Computed values

PtBaO2 (space group Cmcm, No. 63) by r2SCAN+SOC (remark: The undoped crystal's own electrons and holes change the coefficient by 10 μV/K or more up to 10¹⁸ per cm³ at 900 K, and the second set's often at heavier doping and lower temperature too. Those values hang on the gap, and on giving electrons and holes the same relaxation time. r2SCAN usually makes a gap too narrow. HSE06 gives these bands a gap of 1.85 eV) => undoped Seebeck coefficient (a, 600 K) -944 μV/K, undoped Seebeck coefficient (a, 900 K) -680 μV/K, undoped Seebeck coefficient (b, 600 K) -968 μV/K, undoped Seebeck coefficient (b, 900 K) -702 μV/K, undoped Seebeck coefficient (c, 600 K) 178 μV/K, undoped Seebeck coefficient (c, 900 K) 171 μV/K